We ran PBEsol ΔSCF on r2SCAN+rVV10 geometries on a surface Al atom (bonded to 3 O, and to Cl of the adsorbate; 0.3 Å above the adsorbate-free surface's top heavy atom) beside reacted SiMeCl3 (split into CH3Cl2Si (on Al and O) and Cl (on Al)) on clean α-Al2O3(0001) (coverage 0.73 per nm²) (remark: its lab check passed, but had no case like this; other products may be lower) and found that its E_B(Al 2p3/2) − E_B(substrate Al 2p3/2) is 0.25 eV.
We ran r2SCAN-D4//ωB97X-D3(BJ) on gaseous CH2FCN (name: fluoroacetonitrile) (remark: this method's mean absolute error is over its lab check's limit) and found that its vertical ionization potential is 12.31 eV.
When one impact of a neutral 15 eV Ar atom on amorphous SiO2 with a free OH surface concentration of 1.4 × 10¹⁴ cm⁻² (incident along the normal, aimed at a point 0.1 Å from the highest Si atom, on a line that passes 1.28 Å from O at the top and 1.96 Å from H 0.1 Å above the top, slab at 0 K) is calculated with r2SCAN molecular dynamics (remark: not checked against measurements; one trajectory, not a mean; a learned potential made the glass), the number of substrate bonds left broken is 0.00.
We ran DFT-r2SCAN on Re on Ga's site in InGaZnO4 (space group P2/m) (with its cations ordered, in its lowest form at each charge) (remark: the supercell may bias an open shell's anisotropy; not checked against measurements) and found that its formation energy shift per percent of tensile biaxial (001) strain, q = +3, at E_F = E_V is 68 meV/% and its ∂E_form/∂ε for [100] uniaxial loading with free lateral relaxation, tensile strain positive, charge +3, Fermi energy at the VBM is 1 meV/%.
We ran PBE0-D4//rev-vdW-DF2 on solid Y(iPr-guan)3 (molecular crystal, space group P-1, 2 formula units per primitive cell) (remark: the same calculation in rev-vdW-DF2 missed its lab check on differences between like compounds) and found that its ΔE_sub (static, no vibrations) is 119.3 kJ mol⁻¹, its latent heat of sublimation at 298 K is 115.9 kJ mol⁻¹ and its dispersion component (D4) of the static energy of sublimation is 153.8 kJ mol⁻¹.
When SiMe3(OEt) adsorbed on bare TiN(100) (coverage 0.86 per nm², intact) is calculated with r2SCAN+rVV10, the slab deformation energy is 0.07 eV, the deformation energy of the adsorbate is 0.15 eV, the interaction energy between the deformed adsorbate and the deformed surface is -1.28 eV and the non-local van der Waals contribution to the adsorption energy is -0.60 eV.
When Ru(CH3C(O)CHC(CH2)O)(acac) adsorbed on Ru(10-11) (acac: acetylacetonate) is calculated with RPBE//rev-vdW-DF2 (remark: the same calculation in rev-vdW-DF2 missed its lab check), the E_form using solid Ru and CH4, H2O and H2 gases as references is 13.18 eV.
We ran ωB97M-V//ωB97X-D3(BJ) on the gas-phase dissociation HfCp(NH2)⁺ → HfCp⁺ + NH2 (remark: not checked against measurements; a ground state's spin is unsure; spin-contaminated) and found that its dissociation energy D_0 is 4.48 eV.
We ran rev-vdW-DF2 on N2/C54-TiSi2(111) (Si-terminated) and found that its adsorption-induced change in zero-point energy is 0.06 eV, its q_Bader(ads) is -0.28 e, its change in work function due to adsorption of one adsorbate per 1.36 nm² is 0.05 eV and its highest harmonic wavenumber of the adsorbate is 2128 1/cm.
We ran HSE06-D3(BJ)//r2SCAN+rVV10 on the etch step (*Ge)3GeH + H2O(g) → (*Ge)2GeH(OH) + *GeH (H2O breaking the Ge-Ge back bond) on Ge(111) surface with each topmost Ge atom bonded to one H atom (1.25 nm² cell) (remark: not checked against measurements) and found that its adsorption energy E_ads before reaction (negative = exothermic) is -0.11 eV and its product energy relative to the separated reactants is 1.04 eV.
We ran DFT-r2SCAN on the bound H–vacancy pair, with the vacancy on the C site, in tantalum hemicarbide (Ta2C) (space group P-3m1) (H next to 6 Ta) (remark: not checked against measurements) and found that its interstitial H–vacancy binding energy without zero-point correction (positive = attractive) is 0.44 eV and its vacancy trapping energy of interstitial hydrogen with zero-point correction (positive when trapping is favorable) is 0.58 eV.
We ran LAK on r2SCAN geometries on a Zn atom (neighbours O at 1.89, 1.91 and 1.92 Å; nearest metal Zn at 2.85 Å; 2.32 Å from the defect) at an O vacancy (charge +2; the missing O was bonded to 1 In, 1 Ga and 1 Zn; nearest metals In at 2.2 Å, Zn at 2.3 Å, Ga at 2.8 Å, Zn at 3.1 Å and Zn at 3.4 Å) in amorphous oxide with a metal composition of In:Ga:Zn = 1:1:4 (remark: such values missed their lab check; a learned potential made the glass) and found that its ⁶⁷Zn NQCC (C_Q) is 52.6 MHz and its η_Q is 0.12.